Q: What does PBEsol give for Hf$_{6}$ScN (C2/c, No. 15)?
A: The calculated density is 12.01 g/cm3, the energy above the convex hull of competing phases is 24 meV/atom and the Fermi-level density of states is 0.82 per eV per atom.

Q: What does r2SCAN give for HfZrN2 (R-3m)?
A: The calculated density is 10.44 g/cm3, the energy above the convex hull of competing phases is 50 meV/atom, the cohesive energy (E$_{coh}$) is 7.33 eV/atom and the Fermi-level density of states is 0.31 per eV per atom.